Simulation summary

crystal & space group & system & functional & result \\
\hline
Y3CuGa2Al3 & P-62m & (10-10) surface, 12.0 Å film & r²SCAN+rVV10 & density of states within about 0.2 eV of the Fermi energy 0.419 states/eV per atom \\
Bi1 Mo1 Ti4 & C2/m & substitutional antimony on the bismuth site, 1 out of 6 & GGA-PBEsol & density of states within about 0.4 eV of the Fermi energy 0.889 states/eV per atom \\
FeSb2 & Pnnm & - & GGA-PBEsol & density of states within about 0.2 eV of the Fermi energy 0.502 states/eV per atom \\
Au4 Ca1 In2 Mg1 & C2/m & - & r²SCAN & mean atomic volume 20.4 Å³ per atom \\